First-principles data

HSE predicts that barium aluminosilicate (C2/c) has a total magnetic moment per atom of 0.00 μB per atom.

r²SCAN+rVV10 predicts that Na3Li2Bi4 (I4/mmm) has a total magnetic moment per atom of 0.00 μB per atom.

r²SCAN+rVV10 gives Tl2Mo2O7 (Cmce) a total magnetic moment per atom of 0.00 μB per atom.

r²SCAN gives Pt3Sb (I4/mmm) a total magnetic moment per atom of 0.00 μB per atom.

r²SCAN predicts that ThOsPO (P4/nmm) has a total magnetic moment per atom of 0.00 μB per atom.

r²SCAN gives LiTc2Rh3 (Amm2) a total magnetic moment per atom of 0.00 μB per atom.

r²SCAN+rVV10 predicts that NaZnInCl4 (Pnma) has a total magnetic moment per atom of 0.00 μB per atom.

r²SCAN+rVV10 predicts that CuGaTe2 (P-4m2) has a total magnetic moment per atom of 0.00 μB per atom.